Calculated properties

HfCo4Al8 (space group C2/m), neutral Co-on-Al antisite (next to 6 Al and 4 Co), 26-atom cell | GGA-PBEsol | mean outward NN displacement Δr around the defect: -0.067 Å | max. displacement of host atoms: 0.196 Å
antifluorite Na₂O, neutral Vac(O) center, 48-site supercell | r²SCAN | mean outward NN displacement Δr around the defect: 0.133 Å | max. displacement of host atoms: 0.133 Å